DFT results

- initially clean monoclinic HfO2(-111) with 5.3 HBr per nm² adsorbed, removal of one surface atom as HfBr4(g), surface area of 1.31 nm² per cell: r2SCAN+rVV10 (remark: not checked against measurements; a rebuilt layer, which a real surface needn't reach; an upper bound) removal energy of the most easily removed site found, with surface species providing any ligands 6.71 eV
- initially bare Si(111), with adatoms and rest atoms (2×2), after adsorbing 2.6 F per nm², removal of one surface atom as SiF2(g), 1.53 nm² cell: rev-vdW-DF2//r2SCAN+rVV10 (remark: not checked against measurements; a rebuilt layer, which a real surface needn't reach; an upper bound) removal energy of the most easily removed site found, with surface species providing any ligands 3.57 eV
- H/GaAs(110) with 13.3 H atoms nm⁻² adsorbed on the originally clean surface, removal of one surface atom as AsH3(g), surface area of 1.35 nm² per cell: HSE06//r2SCAN+rVV10 (remark: not checked against measurements; a rebuilt layer, which a real surface needn't reach; an upper bound) removal energy of the most easily removed site found, with surface species providing any ligands 0.19 eV
- Ir(111) precovered with 0.25 ML O at fcc hollow sites in a (2×2) arrangement, plus 3.9 adsorbed F per nm², removal of one surface atom as IrF(g), surface area of 1.02 nm² per cell: RPBE//r2SCAN+rVV10 (remark: not checked against measurements; an upper bound) removal energy of the most easily removed site found, with surface species providing any ligands 6.30 eV